Computed values

adsorbate-free Ru(0001), surface Ru atom (bonded to 9 Ru, and to W of the adsorbate; 0.1 Å above the adsorbate-free surface's top heavy atom) beside reacted WCl5 (split into Cl3W (on Ru) and 2 × Cl (on Ru)), coverage = 0.99/nm2 | r²SCAN+rVV10 (remark: other products may be lower) | shortest Ru–Ru bond length 2.60 Å | longest Ru-Ru bond distance 2.90 Å | d(Ru–W_ads) 2.24 Å